Formula & Symmetry & Method & Remark & Result \\
\hline
wolframite-type MgMoO₄ & - & r2SCAN+D3(BJ) & doubtful & hole eff. mass (directional harmonic avg.) 2.838 m_0 \\
Mg4As2O & I4/mmm & TPSS & doubtful & hole eff. mass (directional harmonic avg.) 0.371 m_0 \\
AsBGa₂InP₃ & Cm & r2SCAN & - & hole eff. mass (directional harmonic avg.) 0.209 m_0; maximum zone-centre phonon frequency ω_max of the modelled cell 619.5 cm-1; mixing enthalpy with respect to Cm InGa₂BAs₄ and Cm InGa₂BP₄ 32.86 meV per atom \\
C₆Si₅Sn & P1 & r2SCAN & - & hole eff. mass (directional harmonic avg.) 0.434 m_0; G_VRH 147.9 GPa; Hill Young's modulus EH 351.6 GPa; maximum zone-centre phonon frequency ω_max of the modelled cell 907.5 cm-1; mixing enthalpy with respect to Imm2 SiC and Imm2 SnC 63.98 meV per atom; Poisson's ratio (Hill) 0.189 \\
Ba3Lu2O6 & I4/mmm & r2SCAN+D3(BJ)-ATM & - & hole eff. mass (directional harmonic avg.) 1.560 m_0 \\
CsRb2Au3As2 & R-3m & PBEsol+D3 & - & hole eff. mass (directional harmonic avg.) 0.583 m_0 \\
MgP₄Si₂Zn & I4̄ & WC & - & hole eff. mass (directional harmonic avg.) 0.304 m_0; mixing enthalpy with respect to I4̄2d MgSiP₂ and I4̄2d ZnSiP₂ 17.44 meV per atom \\
BiGaO₃ & Pmc2₁ & TASK & doubtful & hole eff. mass (directional harmonic avg.) 2.572 m_0 \\
Ga₂In₂SSe₂Te & Cm & optPBE-vdW & - & hole eff. mass (directional harmonic avg.) 0.347 m_0; G_VRH 12.67 GPa; Hill Young's modulus EH 31.81 GPa; maximum zone-centre phonon frequency ω_max of the modelled cell 264.6 cm-1; Poisson's ratio (Hill) 0.255 \\
AlBr₂Cl₄Lu & P1 & r2SCAN+D3(BJ) & doubtful & hole eff. mass (directional harmonic avg.) 1.960 m_0 \\
AsLu₂O₈V & I4̄m2 & PBEsol & doubtful & hole eff. mass (directional harmonic avg.) 5.599 m_0 \\
Ag₂AlF₆Na & Fm3̄m & PBEsol & - & hole eff. mass (directional harmonic avg.) 3.324 m_0 \\